## Ti2HfNi [P4/mmm, tetragonal]
HSE06 results
computed band gap: 0.00 eV